DFT results

[PBEsol] MnCoAs4 (P2/m): formation energy = -0.3 eV per atom
[PBEsol] ordered In0.8Al0.2P (R3m), uniaxially strained by -1% along [0001]: lattice constant a = 4.108 Å, lattice constant c = 49.73 Å, density = 4.395 g/cm³, mean distance to the nearest neighbour = 2.482 Å, shortest distance from P to its first shell of neighbours = 2.349 Å, longest distance from P to its first shell of neighbours = 2.547 Å
[PBE] CPbSiSn (P3m1): density of states within about 0.2 eV of the Fermi level = 0.309 states/eV per atom, mean Fermi velocity = 7.835 10⁵ m/s
[LDA] tantalum ditelluride (TaTe2) (R-3m), uniaxially strained by -1.5% along [11-20]: density of states within about 0.2 eV of the Fermi level = 0.657 states/eV per atom, mean Fermi velocity = 4.918 10⁵ m/s, energy relative to the unstrained cell = 1.879 meV/atom, uniaxial stress, positive in tension = -1.484 GPa
[SevenNet-0 (machine-learned potential)] HfWN2 (P3m1): bulk modulus = 336 GPa
[PBEsol] Bi3SbSe3Te3 (Cm) (remark: doubtful: the gap is so narrow that the bands may be crossed or inverted): calculated band gap = 0.0 eV
[PBE] Sn2Si3Ge5 (R3m), -4.5% uniaxial strain along [1-100]: volume = 24 Å³ per atom
[MEAM (force field)] Fe2Mn (P-3m1) (remark: without LO-TO splitting): highest zone-center phonon = 225 cm⁻¹
[PBE] Hf3TiW8 (R3m): density of states within about 0.4 eV of the Fermi level = 0.475 states/eV per atom
[PET-OMat-S (machine-learned potential)] Al2EuSi2 (P-3m1), uniaxially strained by +0.5% along [0001]: energy relative to the unstrained cell = 0.129 meV/atom, uniaxial stress, positive in tension = 0.382 GPa
[PBE] gallium vanadate (GaVO4) (Pmc21), (001) plane strained biaxially by -1%: longest distance from O to its first shell of neighbours = 1.982 Å, strain normal to the (001) plane = 1.025 %
[r²SCAN] NaLaZr2O6 (I-42m): formation energy = -3.5 eV per atom